Calculated properties

PBEsol on r²SCAN geometries run on α-quartz SiO2(0001) with 9.7 geminal silanols per nm² after addition of 0.7 HF per nm², recoil ejection of SiF(OH) from the surface, whole SiF(OH) group kicked along the outward surface normal, 2 Si–O bonds to the surface, group's Si atom 3.17 Å below the topmost atom, 1.44 nm² cell, 0 K (remark: not checked against measurements) finished: frozen-fragment dissociation energy for loss of neutral SiF(OH) = 11.09 eV
r²SCAN+rVV10 run on W(110) carrying one adatom, reaction W(CO)* + CO(g) → W(CO)2* at the added W atom (originally bonded to 4 W), 1.77 nm² slab cell (remark: not checked against measurements; a state may be metastable) finished: reaction energy of the ligand's uptake = -2.68 eV
r²SCAN+rVV10 run on CF2 adsorbate on the clean (110) face of rutile-structured GeO2, molecular adsorbate, areal density 0.93 nm⁻² finished: substrate deformation energy E_def,sub = 2.09 eV, E_def(adsorbate) = 0.09 eV, interaction term of the adsorption energy, with adsorbate and surface in their deformed geometries = -4.40 eV, non-local dispersion part of the adsorption energy = -0.25 eV, zero-point energy change upon adsorption (ΔZPE) = 0.13 eV, maximum harmonic frequency of the adsorbate = 1157 cm-1
harmonic transition-state theory on rev-vdW-DF2 run on bond-breaking step that turns adsorbed CH3N(CH3)CH2CH into adsorbed CH3N(CH3)CHCH plus hydrogen adatom on Co/Si-terminated CoSi2(110) (remark: this method missed its lab check on barriers) finished: log10(k_1/s⁻¹), forward step, T = 200 °C = 6.6, log10(k_1/s⁻¹), forward step, T = 300 °C = 7.8, log10(k_1/s⁻¹), forward step, T = 400 °C = 8.6, 300 °C reverse rate constant per site at unit coverages, log10(k/s⁻¹) = 6.7
r2SCAN run on amorphous 2:3:1 indium-gallium-zinc oxide, O atom (bonded to 2 In and 2 Ga; 2.71 Å from the defect) at an O vacancy holding two H (charge 0; as two H on metals; the missing O was bonded to 2 In and 2 Ga; nearest metals Ga at 2.2 Å, In at 2.3 Å, In at 2.4 Å, Ga at 2.5 Å and In at 3.4 Å) (remark: such values missed their lab check; a learned potential made the glass; the sign means little, as η is near 1) finished: ¹⁷O quadrupole coupling C_Q (eQV_zz/h) = -2.80 MHz, η (EFG) = 0.91
r²SCAN ΔSCF on r²SCAN+rVV10 geometries run on adsorbate-free Ir(111), Cl atom (bonded to W, and to Ir of the surface; Cl-W 2.55 Å, Cl-surface Ir 2.40 Å; one of 2 alike) of intact adsorbed WOCl4, adsorption density 0.98 nm⁻² (remark: its lab check passed, but had no case like this; partly dissociated, with a bond stretched by over 18%; at best metastable, as a reacted form is lower) finished: Cl 2p3/2 core-level binding energy relative to E_F (calibrated against one experimental peak) = 198.18 eV
rev-vdW-DF2 run on reaction Al(Me-amd)I* → AlI* + Me-amd* on Al-terminated Ni2Al3(10-11), Me-amd: N,N'-dimethylacetamidinate (remark: this method puts whole depositions too far uphill) finished: reaction energy with each species adsorbed separately = 0.05 eV
HSE06 run on β-Si3N4, C_Si–Ti_Si complex, M_tot = 0 μ_B at q = 0, M_tot = 1 μ_B at q = -1, metastable state at q = -1 (remark: such values missed their lab check) finished: lattice relaxation energy in charge state 0, starting from the relaxed structure of charge state -1 = 0.77 eV, Huang–Rhys factor in charge state 0, starting from the geometry of charge state -1 = 11, effective harmonic phonon energy of the q = 0 potential energy curve in the 0/-1 configuration coordinate diagram = 62 meV, lattice relaxation energy in charge state -1, starting from the relaxed structure of charge state 0 = 0.76 eV, Huang–Rhys factor in charge state -1, starting from the geometry of charge state 0 = 11, effective harmonic phonon energy of the q = -1 potential energy curve in the 0/-1 configuration coordinate diagram = 59 meV
G0W0@ωB97X-D3(BJ)//ωB97X-D3(BJ) run on gaseous c-C5HF7, name: 1,3,3,4,4,5,5-heptafluorocyclopentene (remark: not checked against measurements) finished: binding energy of occupied level 17 counted down from the HOMO, degenerate levels counted once = 20.5 eV, binding energy of occupied level 18 counted down from the HOMO, degenerate levels counted once = 21.1 eV, binding energy of occupied level 19 counted down from the HOMO, degenerate levels counted once = 22.0 eV, binding energy of occupied level 20 counted down from the HOMO, degenerate levels counted once = 22.3 eV, binding energy of occupied level 21 counted down from the HOMO, degenerate levels counted once = 24.7 eV, binding energy of occupied level 22 counted down from the HOMO, degenerate levels counted once = 25.1 eV
r2SCAN run on ZrSi2 in Cmcm, P trapped at a vacancy of Zr, P next to 2 Si and 5 Zr, one Si atom moved from its own site to a site of Zr, including the vacancy's formation, P taken from PH3 with release of H2, removed Zr referred to the pure element (remark: not checked against measurements) finished: solution energy E_sol excluding zero-point energy = 4.23 eV, solution energy E_sol including zero-point energy = 4.05 eV
transition-state theory with Eckart tunneling on ωB97M-V//ωB97X-D3(BJ) run on the gas-phase protolysis SiH2I2 + PH3 → PH2SiHI2 + H2 (remark: this method missed its lab check on rates) finished: log10 of the reaction efficiency k/k_coll at 100 °C in the high-pressure limit = -35.6, log10 of the reaction efficiency k/k_coll at 200 °C in the high-pressure limit = -29.3, log10 of the reaction efficiency k/k_coll at 300 °C in the high-pressure limit = -25.0, log10 of the reaction efficiency k/k_coll at 400 °C in the high-pressure limit = -21.9
ωB97M-V//r²SCAN+rVV10 run on (01-12) InF3 surface, ligand transfer F* + BCl3 → Cl* + BFCl2, which hands Cl to a top In atom (originally bonded to 6 F; already with 2 Cl in place of as many F), 1.17 nm² slab cell (remark: r2SCAN+rVV10 missed its lab check on barriers; other bonds change too; the product has a lower form; the saddle may be that of another motion) finished: overall activation energy with desorption included, taken as the largest climb from any state to a later one = 1.49 eV
r²SCAN ΔSCF on r²SCAN+rVV10 geometries run on hydroxylated monoclinic HfO2 (001) facet with 7.6 μ-OH groups per nm², surface O atom (bonded to 2 Hf, and to Hf of the adsorbate; 0.1 Å below the adsorbate-free surface's top heavy atom; O-Hf 2.05 to 2.15 Å, O-adsorbate Hf 2.03 Å; one of 2 alike) beside the adsorbed product of the step O-H* + O-Hf(NMe2)3* → (O)2Hf(NMe2)2* + HNMe2 (earlier: Hf(NMe2)4 binds at O-H and loses NMe2 as HNMe2), adsorption density 0.95 nm⁻² (remark: its lab check passed, but had no case like this; the product may have lower forms) finished: binding energy E_b of the oxygen 1s level with respect to the vacuum level of the surface without adsorbates (calibrated to one measured line) = 535.05 eV, O 1s BE shift from the substrate signal = -0.25 eV, O 1s CLS in the initial-state approximation, relative to the substrate peak = -0.33 eV, ΔBE_final(O 1s) vs. substrate peak = 0.08 eV
RPBE//rev-vdW-DF2 run on reaction SiH3CH3* → CH3* + SiH3* on Si-terminated TaSi2(10-12) precovered with 7.9 CH3 per nm², slab cell with a surface area of 1.53 nm² (remark: not checked against measurements; the surface itself rearranges; the layer rearranges into a lower form than its reference; an adsorbed state may be short-lived; the layer rearranges into a higher form than its reference, and a lower one may exist; the layer has a lower arrangement that the search missed) finished: reaction energy with each species adsorbed separately = 0.63 eV
r2SCAN run on Ga2O3 in the amorphous phase, Ga atom (with a share of the trapped electrons; neighbours O at 1.94, 1.96, 2.02 and 2.02 Å; nearest metal Ga at 2.42 Å; 3.49 Å from the defect) at an O vacancy holding one H (charge -1; as H on metal; the missing O was bonded to 3 Ga; nearest metals Ga at 1.9 Å, Ga at 2.0 Å, Ga at 2.2 Å, Ga at 3.0 Å and Ga at 3.2 Å) (remark: a learned potential made the glass; metals trap two of the electrons) finished: additional s electron count in the atom's sphere compared with its defect-free value = 0.13
r2SCAN run on nitrogen-vacancy–hydrogen complex near the interface of Si3N4-capped polar Al0.25Ga0.75N, in Al0.25Ga0.75N, 1.4 Å from the metal-polar Al0.25Ga0.75N(0001)/Si3N4 interface (no. 1) (remark: one site in one model; shallow levels aren't counted; the passivant doesn't stay bonded at the defect; its depth differs with its charge) finished: preferred charge state in the p-type limit (Fermi level at the Al0.25Ga0.75N VBM) = 2 e, q(E_F = E_CBM), Al0.25Ga0.75N = 0.00 e